First-principles data

TM predicts that cobalt-site zinc (ZnCo) in Heusler Co₂MnGa [Fm3̄m] (sublattice concentration 1/16) has a density of states within about 0.4 eV of the Fermi level of 0.551 states/eV per atom, a spin polarisation near the Fermi level of 43.65 %, a net spin moment of the cell of 35.05 μB and a largest spin moment on one atom of 2.812 μB.
SOGGA gives trigonal PdAu₂Cu₄Sn₅ [P3m1] a density of states within about 0.4 eV of the Fermi level of 0.415 states/eV per atom.
SCAN+rVV10 predicts that ruthenium-site lead (PbRu) in CsCl-type ruthenium monosilicide [Pm3̄m] (doped with 12.5% lead) has a density of states within about 0.4 eV of the Fermi level of 0.553 states/eV per atom.
PBEsol predicts that tantalum-site sodium (NaTa) in cubic tantalum carbide (sublattice concentration 1/27) has a density of states within about 0.4 eV of the Fermi level of 0.282 states/eV per atom.
PBEsol gives La4Cu8As5P [C2] a density of states within about 0.4 eV of the Fermi level of 0.476 states/eV per atom and an energy of mixing from La2Cu4P3 and La2Cu4As3 in the I-4m2 structure of 6.587 meV/atom.
r2SCAN+D3(BJ) predicts that I substituting for S (site 1 of 3) in TaMoS3Se [Cm] (1 in 18) has a density of states within about 0.4 eV of the Fermi level of 0.420 states/eV per atom.
PBEsol gives Zn substituting for Pt in L12 MnPt3 [Pm-3m] (1 in 24) a density of states within about 0.4 eV of the Fermi level of 0.794 states/eV per atom, a spin polarisation near the Fermi level of 40.79 % and a largest spin moment on one atom of 3.772 μB.
PBEsol predicts that orthorhombic NbAgIn [Cmcm] has a density of states within about 0.4 eV of the Fermi level of 0.939 states/eV per atom.
r2SCAN predicts that neutral antisite aluminum on the hafnium sublattice (AlHf) (next to 4 Al and 8 Hf) in tetragonal Hf₆InAl [P4/mmm] (supercell of 32 atoms) has a density of states within about 0.4 eV of the Fermi level of 0.812 states/eV per atom.
HSE06 gives palladium-site cadmium (CdPd) (site 3 of 3) in monoclinic FePd₃ [C2/m] (sublattice concentration 1/24) a density of states within about 0.4 eV of the Fermi level of 0.325 states/eV per atom, a spin polarisation near the Fermi level of -41.25 %, a net spin moment of the cell of 34.74 μB and a largest spin moment on one atom of 3.842 μB.
vdW-DF2 gives orthorhombic IrCo₅Al₂ [Amm2] a density of states within about 0.4 eV of the Fermi level of 1.373 states/eV per atom, a spin polarisation near the Fermi level of -54.61 % and a largest spin moment on one atom of 1.396 μB.
PBEsol gives yttrium-site lanthanum (LaY) in tetragonal YFeC [P4₂/mmc] (sublattice concentration 1/8) a density of states within about 0.4 eV of the Fermi level of 0.772 states/eV per atom, a spin polarisation near the Fermi level of -34.25 %, a net spin moment of the cell of 8.874 μB and a largest spin moment on one atom of 1.192 μB.